- amorphous Hf0.71Ta0.29O2.145: r2SCAN+rVV10 (remark: a learned potential made the glass) density 9.100 g/cc, elastic modulus 142.437 GPa, average cation coordination number 6.385, mean bond length 2.074 Å, formation energy -3.507 eV atom⁻¹
- amorphous Ta0.53Nb0.47O2.5: r2SCAN+rVV10 (remark: a learned potential made the glass; the cells have voids) density 5.56 g/cc